DFT results

## Mg3Al4 (C2/m), +1% biaxial strain in the (001) plane
rev-vdW-DF2 results
remark: doubtful: it includes the strain energy of another functional's geometry
energy relative to the unstrained cell: -1.619 meV/atom

## Ag$_{2}$S (No. 63), -1.2% biaxial strain in the (100) plane
MACE-MPA-0 (machine-learned potential) results
remark: doubtful: it relaxed to a cell whose proportions differ from the given one's by over 8%
energy relative to the unstrained cell: 0.368 meV/atom
mean in-plane stress, positive in tension: -0.188 GPa

## ordered CdS$_{0.5}$Te$_{0.5}$ (No. 156), +1.5% biaxial strain in the (0001) plane
PBEsol results
energy relative to the unstrained cell: 2.902 meV/atom
mean in-plane stress, positive in tension: 1.157 GPa

## Al$_{3}$PAs$_{2}$ (No. 119), +3.6% uniaxial strain along [001]
GFN1-xTB (tight binding) results
energy relative to the unstrained cell: 5.097 meV/atom
uniaxial stress, positive in tension: 2.217 GPa

## Ba$_{4}$PbSn$_{5}$O$_{15}$ (No. 123), +2% biaxial strain in the (001) plane, other dimensions held
PBE results
remark: doubtful
energy relative to the unstrained cell: 10.45 meV/atom

## MgCl$_{2}$ (No. 136), +1% biaxial strain in the (001) plane
MACE-MPA-0 (machine-learned potential) results
energy relative to the unstrained cell: 0.705 meV/atom
mean in-plane stress, positive in tension: 0.487 GPa

## RuRh (No. 10), +2.25% biaxial strain in the (010) plane, other dimensions held
rev-vdW-DF2 results
remark: doubtful: it includes the strain energy of another functional's geometry
energy relative to the unstrained cell: 45.35 meV/atom

## ordered In$_{0.5}$Ga$_{0.5}$N (No. 156), -1% biaxial strain in the (10-10) plane
PET-OMat-S (machine-learned potential) results
energy relative to the unstrained cell: 2.497 meV/atom
mean in-plane stress, positive in tension: -2.881 GPa